Simulation summary

1. K2HSeI in P21/m: AFQMC cohesive energy 2.808 eV/atom
2. AlN in R3m: AFQMC cohesive energy 5.823 eV/atom [experiment: AlN (P63mc): cohesive energy = 1113 kJ/mol, or 5.768 eV per atom (heats of formation)]
3. CdInPSe in R3m: AFQMC cohesive energy 2.995 eV/atom
4. F₂HK in R3̄m: AFQMC cohesive energy 3.656 eV/atom
5. OSTe in P2₁/m: AFQMC cohesive energy 3.159 eV/atom
6. CdFHO in Pmn2₁: AFQMC cohesive energy 3.441 eV/atom
7. KO in P6̄m2: AFQMC cohesive energy 2.905 eV/atom
8. FOP in P1: AFQMC cohesive energy 4.369 eV/atom
9. In2SeBr6 in I4/m: AFQMC cohesive energy 2.264 eV/atom
10. GeC in Imm2: AFQMC cohesive energy 5.223 eV/atom
11. LiCNS in R3m: AFQMC cohesive energy 4.679 eV/atom
12. C₂MgO₆Sr in R3̄: AFQMC cohesive energy 5.823 eV/atom